Calculated properties

DFT-HSE06 run on Ag3PTe4 (Pmn21), (100)-oriented surface, 17.3-Å-thick slab finished: surface energy γ = 0.17 J m⁻²
DFT-r2SCAN run on Pd2Au3Sn2 (C2/m) finished: ΔHf = -0.23 eV per atom
BEEF-vdW run on O3-type NaTiS2, (11-20)-oriented surface, 3.5-Å-thick slab (remark: doubtful: it includes the strain energy of another functional's geometry) finished: surface energy γ = 0.46 J m⁻²
SevenNet-l3i5 (machine-learned potential) run on Ga2Al2NP3 (R3m), neutral P antisite on the N site (PN), supercell size: 32 atoms, reference: pure elements finished: ΔEf = -0.43 eV
DFT-r2SCAN run on Zr3PtPd2Al3 (P31m), substitutional Cu impurity at the Pd site (CuPd), 1 in every 6 substituted finished: near-Fermi-level density of states (DOS, window half-width ≈ 0.4 eV) = 0.627 states/eV per atom
DFT-HSE06 run on Pb4CdS2Te3 (Cm) finished: volume = 30.7 Å³/atom
DFT-PBEsol run on IrTe5, (010) film, about 8 Å thick, with Se for the outermost Te finished: average nearest-neighbor distance = 2.585 Å, thickness between the outermost atoms = 5.951 Å, distance from a substituted site to the nearest host atom in the film = 2.348 Å
DFT-r2SCAN run on Sc3ZrPd12 (P4/mmm), substitutional Ti impurity at the Sc site (TiSc) (site 2 of 2), 1 in every 6 substituted finished: lattice constant a = 3.971 Å, cell length c = 15.86 Å, average distance from the impurity site to the 12 nearest atoms = 2.775 Å, ΔV/V (per-atom volumes) = -0.772 %
r2SCAN+rVV10 run on CaCo2Si2N (I4/mmm) finished: ΔHf = -0.76 eV per atom
vdW-DF run on TiTaW (P3m1), (11-20)-oriented surface, 11.3-Å-thick slab finished: work function φ = 4.21 eV
DFT-HSE06 run on Ca9In4N (P-1), neutral N self-interstitial (N_{i}), supercell size: 28 atoms, reference: pure elements (remark: doubtful: it includes the strain energy of another functional's geometry) finished: ΔEf = -1.34 eV
DFT (LDA) run on NaGaO2 (I-42d), (110)-oriented surface, 3.7-Å-thick slab finished: surface energy γ = 0.95 J m⁻²
DFT-r2SCAN run on AuIn2SnBi (P3m1) finished: lattice constant a = 4.535 Å, cell length c = 7.675 Å, D_calc = 9.161 g/cm^3, average nearest-neighbor distance = 2.869 Å, shortest interatomic distance = 2.784 Å
HSE03 run on Co9B2Si4 (I-42m) finished: near-Fermi-level density of states (DOS, window half-width ≈ 0.4 eV) = 0.238 states/eV per atom, spin polarization near the Fermi level = 10.94 %, highest spin magnetic moment among all atomic sites = 1.099 μ_B
DFT-PBEsol run on In2AlTe4 (I-42m) finished: volume = 33.9 Å³/atom
r2SCAN+rVV10 run on La2Ni3Si2 (C2/m), (100)-oriented surface, 9.5-Å-thick slab finished: calculated VBM–CBM gap = 0.00 eV